r2SCAN predicts that Na2SrGeS4 [I-42m, tetragonal] (+3% uniaxial strain along [001], other dimensions held) has an energy relative to the unstrained structure of 3.714 meV per atom and a uniaxial stress (tension positive) of 1.644 GPa.